O at the coincidence interface of Rh(111) with Ta-terminated WC-type TaN(0001), one solute atom per 1.00 nm², matched at 16:13 surface cells, rotated by 13.9°, TaN strained by 1.5% and 1.5%
functional: r2SCAN meta-GGA
remark: not checked against measurements; an idealized interface, with no sites tried inside the TaN; the host has moments that may be an artifact; the conductor would break within itself first
free-surface segregation energy from an interstitial site in bulk Rh (negative if bound) (solute on the Rh fracture surface): -3.23 eV